DFT results

Calculations on Mo15Se19 (R-3c) with r2SCAN yield a bulk modulus of 35 GPa.